r²SCAN+rVV10 run on clean Ni(100), etch step CH3Cl(g) → CH3 (on 2 Ni) + Cl (on 4 Ni) (CH3Cl breaking its C-Cl bond), 0.96 nm² cell finished: r(Cl-C) at the TS, bond broken = 2.24 Å, lower bound on the imaginary frequency of the transition state = 390 cm^-1